Q: What does DD-PBE0 on HSE06 geometries give for the complex formed by a native O interstitial and substitutional Mo on the In site in bixbyite indium oxide (charge 0, spin 1/2, on the In site with 6 O at a mean 2.19 Å, about C1 symmetry, nucleus: In with 6 O at 2.12 to 2.22 Å, 3.66 Å from the atom with the most spin)?
A: The ¹¹⁵In nuclear quadrupole coupling constant is 226 MHz and the spin density integrated over the atom's Voronoi cell is 0.003 electrons.